First-principles data

We ran HSE06 on Cs2HgCl4 (cesium tetrachloromercurate) (No. 11) and found that its calculated E_gap is 4.12 eV.